DFT results

(112)-oriented BaLa$_{2}$ZnO$_{5}$ surface [I4/mcm, tetragonal], top layer half a plane of Zn$_{2}$O$_{2}$, then O, from the bulk band edges by r2SCAN meta-GGA -> ionization potential (IP) 4.8 eV
FePdTeO6 [P42nm], (101) surface, ending in O over Te, O and O, from the bulk band edges by r2SCAN meta-GGA -> EA 5.4 eV
ordered Hf$_{0.5}$Zr$_{0.5}$O$_{2}$ [Pc, monoclinic], Sc at the Hf position, an ordered alloy by HSE06 hybrid DFT (remark: shallow levels aren't counted) -> minimum stable charge -1 e
ZnSe, W migration by the interstitial mechanism, zinc-blende, charge +3, unpaired electrons: 3 by RPA+ on r2SCAN's orbitals (remark: this method missed its lab check) -> three-dimensional diffusion barrier 1.57 eV
TaI2Cl3 [P-1], interstitial H, in the growth that favours it most by r2SCAN+rVV10 with HSE06 band edges -> formation energy for E$_{F}$ in the middle of the band gap 1.28 eV
(001)-oriented CaPdPt$_{2}$O$_{6}$ surface [Cmmm, orthorhombic], top layer half a plane of Pt$_{2}$O$_{2}$, then CaPdO$_{4}$ by r2SCAN meta-GGA -> computed band gap energy at the crystal face 0.00 eV
Mg8B5N10I [Imma], Si on B's site, site 8h at 0 0.04 0.65, in the growth that favours it most by r2SCAN with HSE06 band edges -> formation energy for E$_{F}$ in the middle of the band gap 2.80 eV
SrAg$_{3}$As$_{2}$ [C2/m, monoclinic], neutral missing Sr atom, Sr-rich by r2SCAN meta-GGA -> energy of formation with atoms fixed at their unrelaxed positions 3.74 eV, net moment change 0.0 μB
LaPS4 [I41/acd], Hf on La's site, site 8a at 0 0.25 0.38 by r2SCAN+rVV10 with HSE06 band edges (remark: further charges may be stable) -> zero-phonon energy for hole capture at a centre of charge -1 2.46 eV, lattice relaxation energy for hole capture by the -1 charge state 1.00 eV, average phonon energy for hole capture in charge state -1 24 meV, lower bound to the Huang-Rhys S factor for hole capture at a centre in charge state -1 42.0, classical barrier height E$_{b}$ for nonradiative h⁺ capture at q = -1 0.54 eV, E$_{em}$ (radiative h⁺ capture, initial charge -1) 1.46 eV
B2Co2Er [I4/mmm], (103) surface, outermost layer Co, subsurface B by r2SCAN meta-GGA -> surface energy per unit area 2.3 J/m^2
(010)-oriented Y$_{4}$GeO$_{8}$ surface [Pnma, orthorhombic], top layer O, then O, Y and Y$_{2}$GeO$_{4}$ by r2SCAN meta-GGA -> surface energy per unit area 1.3 J/m^2
(10$\bar{1}$0)-oriented BaZn$_{3}$ScGaO$_{7}$ surface [P6$_{3}$mc, hexagonal], top layer 2 O, then BaZnScO by r2SCAN meta-GGA -> surface energy per unit area 1.3 J/m^2
V$_{2}$O$_{5}$ (vanadium pentoxide) [Pnma, orthorhombic], Li at an interstitial site by r2SCAN+rVV10 with HSE06 band edges (remark: further charges may be stable) -> charge-state transition level (+/0) referenced to the VBM 3.07 eV, charge-state transition level (+/0) under the CBM 0.49 eV
MgCd$_{2}$Te$_{3}$ [Cc, monoclinic] by r2SCAN+rVV10 with HSE06 band edges -> p-type limit of E$_{F}$ − E$_{V}$ 0.05 eV, n-type doping limit below the CBM -0.02 eV
(20$\bar{1}$)-oriented Gd$_{3}$CoNi surface [C2/m, monoclinic], top layer Gd, then Gd and Co by r2SCAN meta-GGA -> mean tensile surface stress (τ$_{11}$ + τ$_{22}$)/2 1.2 N/m
orthorhombic germanium disulfide, S-on-Ge antisite defect, site 16b at 0.12 0.11 0.27, in the growth that favours it most by r2SCAN+rVV10 with HSE06 band edges (remark: further charges may be stable) -> formation energy for E$_{F}$ in the middle of the band gap 2.14 eV